{"formula": "MoW2", "sg": "Cmmm, no. 65", "xc": "DFT-PBEsol", "volume [Å³ per atom]": 15.6}
{"formula": "ZrCu2Cl6", "sg": "R3, no. 146", "xc": "r²SCAN+D3(BJ)", "remark": "doubtful", "me* [m_e]": 2.88}